orthorhombic BiSbTe [Pnma] was studied in DFT-PBEsol, where its minimum optical phonon frequency ω$_{min}$ at the Γ point (imaginary modes negative) equals 20.70 1/cm.

Within DFT-PBEsol, tetragonal Cs$_2$ScBr$_5$ [P4/mmm] (remark: without LO-TO splitting) is found to have a highest optical phonon frequency at Γ of 250 1/cm.